DFT results

Task: estimate the DD-RSH-CAM result for neutral interstitial Cl (Clᵢ) in monoclinic CsRbK₂Cl₄ [P2/m, No. 10] (supercell of 32 atoms) (remark: doubtful).
Answer: calculated largest energy gap near the Fermi level 4.719 eV